Calculated properties

rhombohedral magnesium cyanamide [R-3m], biaxial ε_∥ = +1%, (11-20) plane / HSE06+BSE / binding energy of the lowest direct exciton: 1.572 eV / refractive index at 589 nm with excitons: 1.924
trigonal Mg4PbSiO8 [P3m1] / HSE06+BSE / binding energy of the lowest direct exciton: 1.047 eV / energy of the lowest bright exciton: 2.786 eV